Calculations on one sulfur atom on free-standing single-layer hexagonal BN containing a single boron vacancy (where it lands) with r2SCAN+rVV10 yield a calculated E_gap(Γ) for a sheet supercell of 71 atoms of 1.61 eV.

Calculations on a single O2 molecule on an intact free-standing monolayer of InSe (dissociated and chemisorbed) with HSE06-D3(BJ) on r2SCAN+rVV10 geometries (remark: bonds of the sheet break open; one such state, which may not be the lowest) yield a calculated E_gap(Γ) for a sheet supercell of 64 atoms of 2.43 eV.

With r2SCAN+rVV10, we obtain for one Se atom on free-standing monolayer 1H-WS2 with two S vacancies, one in each face and as close as they can be (at the transition state for passing through) (remark: bonds of the sheet break open) a calculated E_gap(Γ) for a sheet supercell of 79 atoms of 1.00 eV.

With r2SCAN+rVV10, we obtain for one fluorine atom on free-standing monolayer hexagonal BN with a Stone–Wales defect (the relaxed defect's two sides differ, and one is called the upper, where it lands from below) (remark: the atom heals the defect) a calculated E_gap(Γ) for a sheet supercell of 72 atoms of 2.11 eV.